{"formula": "Si3 Ta1 Ti2", "sg": "P2/m", "case": "neutral point defect V_Ta, 36-atom supercell, referenced to the pure elements", "xc": "r2SCAN+SOC", "remark": "doubtful: it includes the strain energy of another functional's geometry", "formation energy [eV]": 1.71}
{"formula": "Al2 As5 B2 Ga1", "sg": "R3m", "xc": "PBEsol", "remark": "doubtful: the gap is so narrow that the bands may be inverted", "hole mass (harmonic mean over directions) [m_e]": 0.203}
{"formula": "(100)-oriented ordered Mg0.5Zn0.5Se surface", "sg": "Pmn21", "case": "10.2 Å thick film", "xc": "PBEsol", "surface energy [J/m2]": 0.45}
{"formula": "Mg2HgSe3", "sg": "Cc", "xc": "MACE-MPA-0+D3(BJ) (machine-learned potential)", "shear modulus (Hill average) [GPa]": 15.11, "Young's modulus (Hill average) [GPa]": 41.05, "highest zone-centre vibration of the computed cell [cm⁻¹]": 283.3, "Poisson's ratio (Hill average)": 0.359, "longitudinal speed of sound in a polycrystal [km/s]": 3.726, "transverse speed of sound in a polycrystal [km/s]": 1.749}
{"formula": "ordered CdS0.5Te0.5", "sg": "Pmn21", "xc": "PBEsol", "volume [Å³/atom]": 29.0}
{"formula": "Cu1 F6 Rh1", "sg": "P-31c", "case": "neutral point defect Cu_i, supercell of 48 atoms", "xc": "r2SCAN+D3(BJ)-ATM", "net spin moment of the cell [μB]": 11, "largest spin moment on one atom [μB]": 1.013}
{"formula": "Nb2 Ta6 Ti1", "sg": "P-3m1", "xc": "optB88-vdW", "calculated band gap [eV]": 0.00}
{"formula": "ε-molybdenum trioxide", "case": "point defect P_Mo, 1 of 8 replaced", "xc": "rVV10", "net spin moment of the cell [μB]": 1, "largest spin moment on one atom [μB]": 0.474}
{"formula": "H2 I4 La1 Sc1", "sg": "C2/m", "xc": "r2SCAN+D3(BJ)", "hole mass (harmonic mean over directions) [m_e]": 1.422, "energy of mixing from LaHI2 and ScHI2 in the P63/mmc structure [meV/atom]": 31.86}
{"formula": "Pd1 Rh7", "sg": "Fm-3m", "case": "point defect In_Pd, 1 of 4 replaced", "xc": "MS-B86bl", "density of states within about 0.4 eV of the Fermi level [states/eV per atom]": 1.393}
{"formula": "(110)-oriented ordered In0.6Ga0.4Te surface", "sg": "I4/mmm", "case": "12.1 Å thick film", "xc": "HSE06", "calculated band gap [eV]": 0.00}
{"formula": "Hf1 O1 Zr2", "sg": "C2/c", "xc": "r²SCAN", "density [g/cm³]": 8.864, "mean distance to the nearest neighbour [Å]": 2.252, "lattice constant a [Å]": 9.680, "lattice constant b [Å]": 5.656, "lattice constant c [Å]": 6.115, "β of the conventional cell [°]": 122.5}
{"formula": "CsCoS2", "sg": "Immm", "case": "Cl substituting for S (site 1 of 2), 1 in 16", "xc": "r²SCAN", "lattice constant a [Å]": 5.358, "lattice constant b [Å]": 7.271, "lattice constant c [Å]": 12.15, "mean distance from the doped site to its 2 nearest neighbours [Å]": 2.359, "change in volume per atom [%]": 0.437}
{"formula": "Al2 Cu1 Ni1 Ru2", "sg": "P4mm", "case": "neutral point defect Ni_Cu, 24-atom supercell, referenced to the pure elements", "xc": "PBEsol", "formation energy [eV]": -0.14}
{"formula": "(110)-oriented In1 Sr4 Zn1 surface", "sg": "P4/mmm", "case": "11.2 Å thick film", "xc": "HSE06", "work function [eV]": 2.72}
{"formula": "Sb4 Te3", "sg": "R-3m", "case": "point defect Ta_Sb (6-fold site), 1 of 16 replaced", "xc": "r²SCAN", "remark": "doubtful", "lattice constant c [Å]": 43.34}